rev-vdW-DF2//r²SCAN+rVV10 run on amorphous HfO2 with 6.7 OH per nm², reaction [C6H6N]* + Hf(OiPr)4 → OiPr* + [C6H6N]Hf(OiPr)3 (Hf(OiPr)4 = tetraisopropoxohafnium) at a full inhibitor layer of aniline (bound by aniline + OH* → C6H6N* + H2O; 4.2 per nm²), less one molecule per cell,, 1.19 nm² cell (remark: not checked against measurements; in the adsorbed product the ligand only bridges to the surface; one patch of a glass that a learned potential made) finished: adsorbed-product state energy with respect to the isolated reactants = -0.40 eV